Relaxed structures from a DFT study of CpH adsorbed on Al/Ru-terminated RuAl(110)

They can include metastable forms and reference structures, such as a clean host or a free molecule. Learned potentials proposed many of the starting structures, and made any amorphous part.

A slab (Al32C5H6Ru32), relaxed in rev-vdW-DF2 with the first 32 atoms held:
75
Lattice="10.3674 0 0 -3.4558 9.7744 0 0 0 22.5" pbc="T T F"
Ru 0.864 1.222 6
Al 3.456 1.222 6
Ru 6.048 1.222 6
Al 8.639 1.222 6
Al 0 3.665 6
Ru 2.592 3.665 6
Al 5.184 3.665 6
Ru 7.776 3.665 6
Ru -0.864 6.109 6
Al 1.728 6.109 6
Ru 4.32 6.109 6
Al 6.912 6.109 6
Al -1.728 8.553 6
Ru 0.864 8.553 6
Al 3.456 8.553 6
Ru 6.048 8.553 6
Al 0 0 8.116
Ru 2.592 0 8.116
Al 5.184 0 8.116
Ru 7.776 0 8.116
Ru -0.864 2.444 8.116
Al 1.728 2.444 8.116
Ru 4.32 2.444 8.116
Al 6.912 2.444 8.116
Al -1.728 4.887 8.116
Ru 0.864 4.887 8.116
Al 3.456 4.887 8.116
Ru 6.048 4.887 8.116
Ru -2.592 7.331 8.116
Al 0 7.331 8.116
Ru 2.592 7.331 8.116
Al 5.184 7.331 8.116
Ru 0.873 1.218 10.219
Al 3.47 1.212 10.194
Ru 6.059 1.216 10.217
Al 8.659 1.24 10.204
Ru 2.598 3.658 10.219
Al 5.191 3.666 10.216
Ru 7.782 3.663 10.21
Ru -0.86 6.104 10.21
Al 1.718 6.084 10.204
Ru 4.313 6.114 10.208
Al 6.906 6.113 10.197
Al -1.726 8.545 10.216
Ru 0.873 8.543 10.217
Al 3.457 8.552 10.206
Ru 6.041 8.558 10.208
Al 0.005 3.662 10.298
Ru 2.627 0.017 12.291
Ru 7.786 0.035 12.282
Ru 4.316 2.405 12.291
Al 1.698 2.465 12.288
Al -1.716 4.878 12.276
Al 3.467 4.867 12.326
Ru 6.039 4.936 12.295
Ru 2.562 7.309 12.282
Ru 7.727 7.322 12.295
Al 5.131 7.368 12.343
Al -3.433 9.771 12.326
Al 6.891 2.489 12.356
Al -0.05 7.335 12.356
Al 1.765 9.749 12.35
Ru 9.462 2.429 12.481
Ru 0.864 4.931 12.481
C 0.243 2.577 14.423
C 1.107 3.8 14.423
C 9.245 2.983 14.61
C 0.268 4.951 14.609
H 8.399 5.057 14.694
H 0.635 1.631 14.802
H 2.13 3.745 14.802
C -1.109 4.449 15.041
H 8.537 2.312 15.098
H 0.665 5.843 15.099
H -1.156 4.482 16.15

A slab (Al32C5H6Ru32), relaxed in rev-vdW-DF2 with the first 32 atoms held:
75
Lattice="10.3674 0 0 -3.4558 9.7744 0 0 0 22.5" pbc="T T F"
Ru 0.864 1.222 6
Al 3.456 1.222 6
Ru 6.048 1.222 6
Al 8.639 1.222 6
Al 0 3.665 6
Ru 2.592 3.665 6
Al 5.184 3.665 6
Ru 7.776 3.665 6
Ru -0.864 6.109 6
Al 1.728 6.109 6
Ru 4.32 6.109 6
Al 6.912 6.109 6
Al -1.728 8.553 6
Ru 0.864 8.553 6
Al 3.456 8.553 6
Ru 6.048 8.553 6
Al 0 0 8.116
Ru 2.592 0 8.116
Al 5.184 0 8.116
Ru 7.776 0 8.116
Ru -0.864 2.444 8.116
Al 1.728 2.444 8.116
Ru 4.32 2.444 8.116
Al 6.912 2.444 8.116
Al -1.728 4.887 8.116
Ru 0.864 4.887 8.116
Al 3.456 4.887 8.116
Ru 6.048 4.887 8.116
Ru -2.592 7.331 8.116
Al 0 7.331 8.116
Ru 2.592 7.331 8.116
Al 5.184 7.331 8.116
Ru 0.856 1.231 10.217
Al 3.454 1.228 10.216
Ru 6.055 1.217 10.208
Al 8.639 1.222 10.205
Al 0.011 3.69 10.205
Ru 2.589 3.67 10.209
Al 5.19 3.662 10.197
Ru 7.783 3.661 10.208
Ru -0.869 6.116 10.219
Ru 4.314 6.111 10.21
Al 6.905 6.109 10.216
Al 3.436 8.535 10.204
Al -1.742 8.562 10.196
Ru 0.855 8.556 10.219
Ru 6.036 8.558 10.217
Al 1.723 6.112 10.298
Al 5.164 0.003 12.326
Al 10.335 0.023 12.35
Al 6.965 2.406 12.343
Ru -0.833 2.463 12.282
Ru 4.37 2.451 12.295
Ru 6.058 4.839 12.295
Al -1.734 4.905 12.327
Al 3.446 4.894 12.274
Al 0.03 7.309 12.289
Ru -2.587 7.366 12.292
Ru 4.312 9.74 12.281
Ru -0.895 9.758 12.291
Al 1.778 2.439 12.354
Al 5.205 7.285 12.355
Ru 0.869 4.843 12.483
Ru 2.634 7.346 12.479
C 0.639 5.958 14.431
C 1.493 7.187 14.427
C 1.489 4.813 14.608
C 2.863 6.793 14.607
H 3.728 4.727 14.68
H -0.382 6.003 14.816
H 1.095 8.131 14.806
C 2.864 5.326 15.033
H 1.104 3.916 15.096
H 3.567 7.47 15.094
H 2.917 5.289 16.142

A slab (Al32C5H6Ru32), relaxed in rev-vdW-DF2 with the first 32 atoms held:
75
Lattice="10.3674 0 0 -3.4558 9.7744 0 0 0 22.5" pbc="T T F"
Ru 0.864 1.222 6
Al 3.456 1.222 6
Ru 6.048 1.222 6
Al 8.639 1.222 6
Al 0 3.665 6
Ru 2.592 3.665 6
Al 5.184 3.665 6
Ru 7.776 3.665 6
Ru -0.864 6.109 6
Al 1.728 6.109 6
Ru 4.32 6.109 6
Al 6.912 6.109 6
Al -1.728 8.553 6
Ru 0.864 8.553 6
Al 3.456 8.553 6
Ru 6.048 8.553 6
Al 0 0 8.116
Ru 2.592 0 8.116
Al 5.184 0 8.116
Ru 7.776 0 8.116
Ru -0.864 2.444 8.116
Al 1.728 2.444 8.116
Ru 4.32 2.444 8.116
Al 6.912 2.444 8.116
Al -1.728 4.887 8.116
Ru 0.864 4.887 8.116
Al 3.456 4.887 8.116
Ru 6.048 4.887 8.116
Ru -2.592 7.331 8.116
Al 0 7.331 8.116
Ru 2.592 7.331 8.116
Al 5.184 7.331 8.116
Ru 0.859 1.223 10.21
Al 3.449 1.221 10.216
Ru 6.042 1.229 10.219
Al -0.02 3.647 10.204
Ru 2.58 3.671 10.217
Al 5.17 3.675 10.195
Ru 7.767 3.669 10.219
Ru -0.857 6.103 10.208
Al 1.727 6.11 10.205
Ru 4.311 6.118 10.217
Al 6.91 6.116 10.216
Al -1.722 8.548 10.197
Ru 0.871 8.548 10.208
Al 3.466 8.577 10.205
Ru 6.044 8.558 10.21
Al 8.635 1.226 10.298
Al 5.175 0.018 12.326
Al 10.357 0.007 12.274
Al 6.942 2.423 12.288
Ru 4.325 2.479 12.292
Ru 0.855 4.852 12.281
Al 3.422 4.91 12.35
Ru 6.015 4.871 12.291
Al 8.619 4.889 12.326
Ru -2.544 7.338 12.295
Al 0.052 7.293 12.343
Ru 2.62 7.349 12.282
Ru -0.854 9.726 12.295
Al 1.75 2.398 12.355
Al 5.233 7.326 12.355
Ru -0.821 2.456 12.483
Ru 4.321 9.73 12.48
C 7.54 1.082 14.427
C 8.409 2.3 14.429
C -0.595 1.887 14.61
C 4.917 9.7 14.608
H -3.214 9.584 14.687
H 6.516 1.139 14.805
H 8.021 3.247 14.811
C 9.753 0.42 15.037
H 0.119 2.554 15.099
H 4.517 8.809 15.096
H 9.802 0.384 16.146

A slab (Al32C5H6Ru32), relaxed in rev-vdW-DF2 with the first 32 atoms held:
75
Lattice="10.3674 0 0 -3.4558 9.7744 0 0 0 22.5" pbc="T T F"
Ru 0.864 1.222 6
Al 3.456 1.222 6
Ru 6.048 1.222 6
Al 8.639 1.222 6
Al 0 3.665 6
Ru 2.592 3.665 6
Al 5.184 3.665 6
Ru 7.776 3.665 6
Ru -0.864 6.109 6
Al 1.728 6.109 6
Ru 4.32 6.109 6
Al 6.912 6.109 6
Al -1.728 8.553 6
Ru 0.864 8.553 6
Al 3.456 8.553 6
Ru 6.048 8.553 6
Al 0 0 8.116
Ru 2.592 0 8.116
Al 5.184 0 8.116
Ru 7.776 0 8.116
Ru -0.864 2.444 8.116
Al 1.728 2.444 8.116
Ru 4.32 2.444 8.116
Al 6.912 2.444 8.116
Al -1.728 4.887 8.116
Ru 0.864 4.887 8.116
Al 3.456 4.887 8.116
Ru 6.048 4.887 8.116
Ru -2.592 7.331 8.116
Al 0 7.331 8.116
Ru 2.592 7.331 8.116
Al 5.184 7.331 8.116
Ru 0.886 1.209 10.199
Al 3.47 1.241 10.23
Ru 6.062 1.215 10.207
Al 8.656 1.237 10.21
Al -0.005 3.642 10.209
Ru 2.582 3.675 10.205
Al 5.18 3.661 10.237
Ru 7.753 3.669 10.195
Ru -0.858 6.105 10.22
Al 1.743 6.128 10.208
Ru 4.335 6.091 10.191
Al 3.439 8.539 10.206
Ru 0.844 8.567 10.192
Ru 6.052 8.556 10.229
Al 6.924 6.12 10.265
Al -1.75 8.518 10.254
Al -1.673 4.844 12.232
Al 5.115 7.365 12.227
Al 5.153 0.006 12.342
Ru 7.732 0.042 12.277
Al 10.348 0.007 12.307
Ru -0.851 2.431 12.315
Al 1.744 2.428 12.341
Ru 4.334 2.455 12.317
Al 6.913 2.496 12.335
Ru 0.912 4.872 12.276
Al 3.494 4.9 12.333
Al 0.006 7.331 12.284
Ru 2.568 7.339 12.312
Ru -0.872 9.772 12.289
Ru 6.071 4.961 12.434
Ru -2.588 7.343 12.728
C 6.689 6.032 14.317
H 6.227 4.991 14.445
C 8.124 6.181 14.555
H 5.048 7.515 14.625
H -1.537 5.359 14.704
C 7.135 8.247 14.717
C -1.971 7.568 14.799
C 6.04 7.234 15.021
H 7.034 9.302 14.984
H -1.014 7.996 15.09
H 5.915 7.063 16.112

A slab (Al32C5H6Ru32), relaxed in rev-vdW-DF2 with the first 32 atoms held:
75
Lattice="10.3674 0 0 -3.4558 9.7744 0 0 0 22.5" pbc="T T F"
Ru 0.864 1.222 6
Al 3.456 1.222 6
Ru 6.048 1.222 6
Al 8.639 1.222 6
Al 0 3.665 6
Ru 2.592 3.665 6
Al 5.184 3.665 6
Ru 7.776 3.665 6
Ru -0.864 6.109 6
Al 1.728 6.109 6
Ru 4.32 6.109 6
Al 6.912 6.109 6
Al -1.728 8.553 6
Ru 0.864 8.553 6
Al 3.456 8.553 6
Ru 6.048 8.553 6
Al 0 0 8.116
Ru 2.592 0 8.116
Al 5.184 0 8.116
Ru 7.776 0 8.116
Ru -0.864 2.444 8.116
Al 1.728 2.444 8.116
Ru 4.32 2.444 8.116
Al 6.912 2.444 8.116
Al -1.728 4.887 8.116
Ru 0.864 4.887 8.116
Al 3.456 4.887 8.116
Ru 6.048 4.887 8.116
Ru -2.592 7.331 8.116
Al 0 7.331 8.116
Ru 2.592 7.331 8.116
Al 5.184 7.331 8.116
Ru 0.872 1.224 10.196
Al 3.456 1.226 10.216
Ru 6.043 1.222 10.199
Al 8.641 1.222 10.205
Al 0 3.667 10.207
Ru 2.59 3.659 10.198
Al 5.196 3.674 10.237
Ru 7.764 3.666 10.219
Ru -0.877 6.125 10.229
Al 1.724 6.114 10.206
Ru 4.324 6.101 10.213
Ru 6.056 8.545 10.22
Ru 0.859 8.568 10.188
Al 3.449 8.555 10.212
Al 6.904 6.097 10.275
Al -1.748 8.539 10.257
Al -1.686 4.857 12.248
Al 5.156 7.374 12.247
Al 0.028 0.007 12.304
Ru 2.617 0.022 12.309
Al 5.185 -0.001 12.333
Ru 7.763 0.032 12.297
Ru -0.845 2.417 12.297
Al 1.732 2.442 12.338
Ru 4.305 2.438 12.304
Al 6.895 2.43 12.316
Ru 0.904 4.879 12.294
Al 3.471 4.882 12.291
Ru 2.575 7.33 12.301
Al -0.004 7.36 12.281
Ru 6.125 4.851 12.498
Ru 7.725 7.325 12.561
H 5.173 5.382 14.005
C 7.404 5.058 14.339
C -1.918 6.133 14.371
C 6.434 7.229 14.477
H -0.88 5.901 14.628
C 6.114 5.749 14.653
C -2.516 7.41 14.671
H 5.716 7.985 14.808
H 7.627 4.122 14.862
H -2.014 8.259 15.133
H 5.702 5.469 15.642
